First-principles data

the aqueous cleavage of the Si-O bond of Si(OSiH3)(OH)2-OSiH3 (a cluster model of SiO2) by OH⁻, 2 further explicit waters, etchant at 1 mol/L, associative path by ωB97M-V/SMD//B3LYP-D4 (remark: this method missed its lab check) → gas-phase electronic energy term in the Gibbs free energy barrier ΔG‡ at 25 °C 27.3 kJ mol⁻¹, solvation part of ΔG_act (continuum model, T = 25 °C) 21.1 kJ mol⁻¹, zero-point component ΔE_ZPE of the Gibbs activation energy at 25 °C -1.0 kJ mol⁻¹, thermal correction to ΔH‡ at 25 °C (ZPE not included) -3.5 kJ mol⁻¹, −TΔS‡ at 25 °C 9.6 kJ mol⁻¹